With HSE, we obtain for silicon substituted for carbon near the interface of SiO2 with the (11-20) face of 4H-SiC (3.8 Å into the 4H-SiC from interface 1, at a site bonded to 4 Si) (remark: one site in one model; shallow levels aren't counted) a stable charge with the Fermi level at the VBM of 4H-SiC of 1 e and a stable charge with the Fermi level at the CBM of 4H-SiC of 0.00 e.